First-principles data

We ran HSE06 on near-interface oxygen vacancy in a-HfO2/a-Al2O3 (4.1 Å deep in the a-HfO2 layer measured from interface 1, bonded to 3 Hf) (remark: one site in one model; the glass itself may hold the carrier; this method missed its lab check) and found that its vertical charge transition level above the VBM of amorphous HfO2 (charge 0 → -1) is 5.65 eV, its Franck-Condon shift in the final state of the 0 → -1 charge transition is 0.70 eV, its vertical charge transition level above the VBM of amorphous HfO2 (charge -1 → 0) is 4.00 eV, its Franck-Condon shift in the final state of the -1 → 0 charge transition is 0.95 eV and its ΔQ between the relaxed geometries of charge states 0 and -1 is 3.7 amu^½ Å.